Calculated properties

cubic PtLaBa₂O₆ [No. 225] was studied in r2SCAN meta-GGA, where its average volume per atom equals 16 Å^3/atom.